Rb₃CsP₂Br₁₀ in Pmm2, #25, with the lattice vectors of CsRb₃P₂Cl₁₀ / PBEsol / calculated bandgap 1.97 eV
Cs2FeBrF6 in I4/mmm, -2.4% uniaxial strain along [110] / HSE06 / magnetization M 0.50 μB per atom